First-principles data

We ran r2SCAN on YPtSi in P-6m2 and found that its g(E_F) is 0.68 per eV per atom.
We ran HSE06 on barium orthoborate in Pnnm and found that its computed E_g is 4.73 eV.
We ran r2SCAN on the Mg-Ti-Pt compound Mg2TiPt9 in P4/mmm and found that its Im ε_inter at ħω = 3 eV is 16 and its Im ε_inter at ħω = 5 eV is 5.1.
We ran r2SCAN on scandium titanium boride (ScTiB3) in Cmcm and found that its bare intraband plasma frequency ħω_p is 4.23 eV, its minimum unscreened plasma energy over polarizations is 2.64 eV, its energy of the lowest-lying plasmon is 20.59 eV, its percentage of solar radiation absorbed by an opaque slab is 50 %, its daylight transmittance of a 10 nm film is 29 % and its width of the hyperbolic frequency range is 0.00 eV.
We ran r2SCAN on the Sr-Ca-Ag compound SrCaAg3 in Cmcm and found that its mean Bader charge on strontium atoms is 1.40 e, its mean Bader charge on calcium atoms is 1.35 e and its mean Bader charge on silver atoms is -0.92 e.
We ran r2SCAN on magnesium cobalt ruthenium arsenide (Mg2CoRuAs2) in Ibam and found that its electric field gradient V_zz at Mg is -1.36 ×10²¹ V/m², its η_Q(Mg) is 0.11, its abs(C_Q) for Mg is 6.55 MHz, its highest nuclear quadrupole resonance frequency of magnesium is 1.96 MHz, its electric field gradient V_zz at Co is -1.86 ×10²¹ V/m² and its η_Q(Co) is 0.40.
We ran r2SCAN on sodium magnesium hafnium sulfide (Na2MgHfS4) in P2/m and found that its computed E_g is 1.68 eV.
We ran r2SCAN on Ce5CmN6 in C2/m and found that its Ce 5d orbital occupancy per atom is 1.6, its centre of gravity of the occupied Ce 5d states with respect to the Fermi energy is -2.77 eV, its Ce 4f orbital occupancy per atom is 1.0, its centre of gravity of the occupied Ce 4f states with respect to the Fermi energy is -0.97 eV, its number of electrons in occupied 6d states per curium atom is 1.5 and its occupied Cm 6d band center relative to the Fermi level is -2.71 eV.